Formula & System & Theory & Remark & Ea from the adsorbed reactant [eV] \\
\hline
cyclo[CH2CHCHCHCHCH]* decomposition to C6H6* and adsorbed atomic hydrogen on the (111) surface of molybdenum & - & rev-vdW-DF2 & this method missed its lab check & 0.23 \\
reaction Ru(EtCp)(dmpd)* → Ru(dmpd)* + (EtCp)* on Ru(0001) precovered with 3.8 NH per nm² & 1.59 nm² cell, dmpd: 2,4-dimethylpentadienyl & r2SCAN+rVV10//rev-vdW-DF2 & the same calculation in rev-vdW-DF2 missed its lab check on clean surfaces' barriers; the saddle is mainly another motion than the bond's breaking & 1.19 \\
the reaction Rh(cyclo[CCHCHCHCH])* → Rh* + cyclo[CCHCHCHCH]* on Rh(211) & - & rev-vdW-DF2 & this method missed its lab check & 0.95 \\